First-principles data

Task: estimate the HSE06 on r2SCAN geometries result for an O atom (bonded to 4 Zn at 1.91 to 2.01 Å) in amorphous In-Zn-O with In:Zn = 1:2 (pristine, quenched model 2) (remark: such values missed their lab check; a learned potential made the glass).
Answer: oxygen-17 quadrupolar coupling C_Q 1.82 MHz

Task: estimate the ωB97M-V//r2SCAN+rVV10 result for SiH2(NHtBu)2 adsorbed on a free monolayer of MoS2 (associative (non-dissociative) adsorption at 0.72 nm⁻²) (remark: not checked against measurements).
Answer: adsorption energy (negative if bound) -0.81 eV

Q: What does HSE06 give for B substituting for Si complexed with a vacant Si site (B$_{Si}$–Va$_{Si}$) in zinc-blende SiGe (ordered alloy, q = -1, S = 1, approximately Cs symmetry)?
A: The integrated spin density summed over all B sites is 0.01 electrons, the integrated spin density summed over all Ge sites is 1.35 electrons and the integrated spin density summed over all Si sites is 0.64 electrons.

Q: What does scalar-relativistic CCSD(T) give for a free pair of neutral bromine and rhodium atoms (state: lowest found, energy reference: free atoms) (remark: not checked against measurements)?
A: The interatomic potential at 0.45 Å is 3269.2 eV, the interatomic potential at 0.5 Å is 2323.4 eV, the interatomic potential at 0.6 Å is 1263.7 eV, the interatomic potential at 0.7 Å is 748.4 eV, the interatomic potential at 0.8 Å is 462.8 eV and the interatomic potential at 0.9 Å is 289.2 eV.

Q: What does LC-ωPBE-D3(BJ)/SMD//B3LYP-D4 give for Ta(O)(OH)$_{2}$(OTa(O)(OH)$_{2}$) + H$_{2}$O → 2 Ta(O)(OH)$_{3}$ in water (undissociated solutes at 1 mol L⁻¹ in pure water, no explicit solvent molecules) (remark: checked against only a few measurements)?
A: The free-energy change ΔG from reactants to products at 25 °C is 6.6 kJ mol⁻¹.

Q: What does CCSD(T)//PBE0-D3(BJ) give for the gas-phase reaction Bi(vinyl)Cl2 → BiCl2 + vinyl (remark: not checked against measurements)?
A: The bond dissociation enthalpy (BDE) at 298 K is 238.2 kJ mol⁻¹.

Q: What does RPBE ΔSCF on r2SCAN+rVV10 geometries give for a C atom (in C6H14NSi; bonded to 3 H and C; one of 4 alike) of reacted SiH3(NiPr2) (split into C6H14NSi (on Ru) and 3 × H (on Ru)) on bare Ru(0001) (coverage 0.99 per nm²) (remark: not checked against measurements; other products may be lower; the hole is probably overscreened in this small cell; a charge-transfer final state, so the main line may lie higher)?
A: The chemical shift of the carbon 1s binding energy relative to C with 3 H and one C as neighbours in SiH$_{3}$(NiPr$_{2}$) vapour after adding the work function of the surface without adsorbate is -0.64 eV.

Task: estimate the ωB97M-V/SMD//B3LYP-D4 result for aqueous-phase silicon–nitrogen bond hydrolysis assisted by H$_{3}$PO$_{4}$ in silicon nitride modeled as the Si(NH$_{2}$)$_{2}$F-NH$_{2}$ cluster (3 additional explicit H₂O, etchant at 1 mol L⁻¹, associative reaction path) (remark: this method missed its lab check).
Answer: ΔG(separated reactants → TS3) at 25 °C with 2 H transfers in TS3 -29.8 kJ mol⁻¹, ΔG(INT4) vs. separated reactants (adduct, 25 °C) -40.6 kJ mol⁻¹, Gibbs energy of the fourth transition state relative to the separated reactants (Si-O forms and H transfer, 25 °C) -20.3 kJ/mol, Gibbs free energy of the fifth intermediate (adduct) relative to the separated reactants at 25 °C -104.6 kJ mol⁻¹, Gibbs energy change from the separated reactants to the fifth transition state (Si–N bond rupture) at 25 °C -64.8 kJ mol⁻¹ and G$_{rel}$ of the product complex (25 °C, reference: infinitely separated reactants) -103.4 kJ mol⁻¹

Task: estimate the transition-state theory on rev-vdW-DF2//r2SCAN+rVV10 result for HfCl4 adsorbed on a full inhibitor layer of (dimethylamino)trimethylsilane (bound by SiMe3(NMe2) + H* → SiC3H9* + C2H7N; 2.5 per nm²) on amorphous Si$_{2}$N$_{2}$O surface terminated with 1.7 NH$_{2}$, 3.4 OH and 3.4 NH groups per nm² (1.18 nm² slab cell, gas phase at 10 Pa) (remark: not checked against measurements; one patch of a glass that a learned potential made; the slab has a lower form; with estimated vibrations).
Answer: log10 of the fractional coverage of physisorbed or chemisorbed intact molecules in equilibrium with the gas at 250 °C, not counting reactions -12.2

Q: What does r2SCAN+rVV10 give for chromium-doped Hf$_{0.5}$Zr$_{0.5}$O$_{2}$, monoclinic P21/c polymorph, 6.25% cation-site substitution, 1.56% of O sites vacant as compensation (fully relaxed Hf$_{15}$Zr$_{15}$Cr$_{2}$O$_{63}$ supercell, one special quasi-random structure) (remark: not checked against measurements)?
A: The energy difference from the polar Pca2_1 phase, E − E(Pca2_1) is -35.4 meV per formula unit.

Q: What does r2SCAN+rVV10 give for antipolar orthorhombic (Pbca) Hf0.5Zr0.5O2 with Lu on 12.5% of the cation sites and Nb on 12.5% of the cation sites (stress-free, one quasi-random Hf12Zr12Lu4Nb4O64 cell)?
A: The effective number of nearest neighbors of Lu is 6.8, the average bond length of Lu is 2.225 Å, the effective number of nearest neighbors of Hf is 6.8, the average bond length of Hf is 2.135 Å, the effective number of nearest neighbors of Zr is 6.8 and the average bond length of Zr is 2.146 Å.

Q: What does B2GP-PLYP-D3(BJ)//ωB97X-D3(BJ) give for the gas-phase dissociative electron attachment e⁻ + SiHF2Br → SiHFBr⁻ + F (remark: not checked against measurements)?
A: The thermochemical threshold E$_{th}$(0 K) is 4.59 eV.

Q: What does HSE06 on r2SCAN geometries give for an O atom (bonded to 1 In, 2 Ga and 1 Zn; 2.44 Å from the defect) at interstitial H (charge -1; as a hydroxyl; nearest metals Ga at 2.3 Å, Ga at 2.4 Å, Zn at 2.4 Å, In at 2.6 Å and Zn at 2.7 Å) in amorphous InGaZnO$_{4}$ (remark: such values missed their lab check; a learned potential made the glass; it may ionize in a larger cell; metals trap two of the electrons, and in HSE06 such forms are almost never as stable as charge +1; includes a lasting rearrangement of the glass)?
A: The oxygen-17 quadrupolar coupling C_Q is -1.86 MHz.

Q: What does PBEsol on r2SCAN+rVV10 geometries give for an MFM capacitor at V = 0 (film: Pca21 Hf$_{0.5}$Zr$_{0.5}$O$_{2}$ (001), both electrodes: TiN (111) with Ti termination) (10-cation-layer ordered-alloy film, NaCl-type TiN coherently strained to it, single domain, atomically abrupt interfaces, cubic fluorite as the polarization reference) (remark: the same calculation in HSE06 missed its lab check; the film became distorted at an interface)?
A: The Schottky barrier for electrons Φ$_{Bn}$ (P away from the contact) is 0.71 eV, the φ$_{Bn}$ at the interface where P points from the film into the electrode is 0.41 eV, the depth of the valence-band maximum below the electrode Fermi level (P away from the interface) is 3.31 eV and the Schottky barrier for holes Φ$_{Bp}$ (P toward the contact) is 3.61 eV.

Task: estimate the r2SCAN result for BaCu2Ga [R-3m].
Answer: a (hexagonal axes) 4.274 Å and lattice parameter c (hexagonal setting) 17.038 Å

Q: What does PBEsol give for ZrO$_{2}$ (polar orthorhombic, No. 29) doped with Y and Nb on 3.12% and 3.12% of the cation sites respectively (no applied stress, Zr$_{30}$YNbO$_{64}$ quasirandom supercell (one configuration), homogeneous reversal via polar-spacer layer interchange) (remark: the same calculation in r2SCAN+rVV10 missed its lab check; another path to the same state is lower; real films switch at far lower fields)?
A: The intrinsic switching field from the maximum slope of the energy path, forward is 15.3 MV/cm and the theoretical intrinsic coercivity from the steepest slope of the polarization-reversal path, backward is 15.7 MV/cm.